With r²SCAN+rVV10, we obtain for the etch step (*O)3Si(CH3) + HF(g) + H2O(g) → (*O)2SiF(CH3) + *OH + H2O(g) (HF breaking the Si-O back bond, with H2O as the proton's relay) on (101) α-cristobalite SiO2 bearing 4.9 CH3 groups bonded to Si per nm² (1.63 nm² cell) a highest occupied level of the slab relative to the vacuum level before reaction of -7.32 eV, an E_LUMO (slab, before reaction, vs. vacuum) of -0.65 eV, an E_HOMO − E_vac of the slab (after the step, any gaseous product desorbed) of -7.22 eV and a slab LUMO energy vs. vacuum after reaction, with any gas-phase product removed of -0.65 eV. With r²SCAN+rVV10, we obtain for the etch step (*Ge)GeHCl2 → *GeH + GeCl2(g) (GeCl2 leaving) on slab of Ge(111) whose top-layer atoms are each capped with one H (1.25 nm² cell) (remark: its k-points omit Γ, so the gap may be too wide) a highest occupied level of the slab relative to the vacuum level before reaction of -5.13 eV, an E_LUMO (slab, before reaction, vs. vacuum) of -3.64 eV and an E_HOMO − E_vac of the slab (after the step, any gaseous product desorbed) of -4.69 eV. With r²SCAN+rVV10, we obtain for the reaction MgCp2 → Mg(C5H5)* + C5H5* (dissociative adsorption) on clean monoclinic HfO2 (-111) surface (1.31 nm² cell) a highest occupied level of the slab relative to the vacuum level before the reaction of -6.86 eV, a pre-reaction slab LUMO (vs. vacuum) of -2.34 eV and an outward dipole moment change of the cell, from the pre-step surface to the adsorbed products of -0.06 e Å. Calculations on the reaction SbH* → Sb* + H* (decomposition of an adsorbed fragment; the group's H moves to a surface Ge atom that is bonded to its site) bridging neighbouring atoms of two dimers in one row (Ge and Ge) on otherwise clean Si(001)-2×1, with its top layer of Ge (2.36 nm² cell) with r²SCAN+rVV10 (remark: its k-points omit Γ, so the gap may be too wide) yield a highest occupied level of the slab relative to the vacuum level before the reaction of -5.05 eV and a pre-reaction slab LUMO (vs. vacuum) of -4.36 eV. Calculations on the etch step (*Si)(*SiH)2Si(OH) + H2O2(g) → (*Si)(*SiH)Si(OH)2 + *SiH(OH) (H2O2 breaking the Si-Si chain bond) on slab of Si(110) whose top-layer atoms are each capped with one H (1.25 nm² cell) with r²SCAN+rVV10 (remark: its k-points omit Γ, so the gap may be too wide) yield a highest occupied level of the slab relative to the vacuum level before reaction of -5.38 eV, an E_LUMO (slab, before reaction, vs. vacuum) of -3.31 eV, an E_HOMO − E_vac of the slab (after the step, any gaseous product desorbed) of -5.13 eV and a slab LUMO energy vs. vacuum after reaction, with any gas-phase product removed of -3.08 eV. With r²SCAN+rVV10, we obtain for the reaction O-H* + SiHMe(OEt)2 → O-SiHMe(OEt)* + EtOH (first ligand exchange) on (0001) surface of α-Al2O3, hydroxylated with 15.3 bridging OH per nm² (1.37 nm² cell) a highest occupied level of the slab relative to the vacuum level before the reaction of -5.57 eV, a pre-reaction slab LUMO (vs. vacuum) of -0.60 eV and a μz(TS) − μz(initial surface) per cell with z pointing out of the surface of -0.34 e Å. Calculations on a neutral P atom on N's site in clean AlN(0001)-2×2 with Al adatoms (1.00 nm² cell) with r²SCAN+rVV10 (remark: its k-points omit Γ, so the gap may be too wide) yield an energy of the highest occupied slab level, P in the second atomic layer, vacuum-referenced of -4.21 eV and a vacuum-aligned LUMO of the slab with phosphorus in the second atomic layer of -3.03 eV. Calculations on the etch step CH3F(g) → CH3 (on 1 O) + F (on 2 Ga), with the surface's Ga-O parted (CH3F breaking its C-F bond) on pristine (010) facet of β-phase Ga2O3 (1.37 nm² cell) with r²SCAN+rVV10 (remark: the surface is metastable, as it has a lower form) yield a highest occupied level of the slab relative to the vacuum level before reaction of -6.44 eV, an E_LUMO (slab, before reaction, vs. vacuum) of -4.57 eV and a change in the slab's outward dipole per simulation cell on going from the unreacted surface to the saddle point of 0.68 e Å.